Simulation summary

crystal  space group  functional  remark  highest zone-center phonon [cm-1]  measured
anatase-type SnO2  I41/amd  DFT (PBE)  without LO-TO splitting  704  SnO2 (rutile, P42/mnm): highest zone-centre phonon 777 cm⁻¹ (single crystal, B2g mode)